First-principles data

Formula & Symmetry & Functional & Mass per unit volume [g/cm^3] & Energy above the lowest-energy combination of other phases [meV per atom] & Cohesive energy per atom [eV/atom] \\
\hline
Ba3Sr4O7 & R-3m & DFT-r2SCAN & 5.50 & 22 & 5.23 \\